DFT results

compound	symmetry	functional	calculated E_g^dir [eV]
PuZnTlS3	No. 63	HSE06 hybrid DFT	2.52